First-principles data

With scalar-relativistic CCSD(T), we obtain for the Na + Re system (two neutral atoms in free space) (lowest-lying state found, classical elastic scattering, repulsive part of the interaction, vs. relative kinetic energy) (remark: not checked against measurements; less sure, as one determinant describes the pair poorly) a σMT(E = 100 eV) of 3.63 Å², a σMT(E = 300 eV) of 2.13 Å², a σMT(E = 1000 eV) of 1.10 Å² and a σMT(E = 3000 eV) of 0.552 Å². Calculations on the Y + Te system (two neutral atoms in free space) (lowest-lying state found, classical elastic scattering, repulsive part of the interaction, vs. relative kinetic energy) with scalar-relativistic r²SCAN (remark: not checked against measurements) yield a σMT(E = 100 eV) of 5.68 Å², a σMT(E = 300 eV) of 3.48 Å², a σMT(E = 1000 eV) of 1.88 Å² and a σMT(E = 3000 eV) of 1.00 Å².